- TiMo2Si2Ge4 (No. 5): PET-OMat-S (machine-learned potential) bulk modulus B 155 GPa
- Co2Ni2InSb (P-6m2): DFT (PBEsol) (remark: not the ground state) bulk modulus B 162 GPa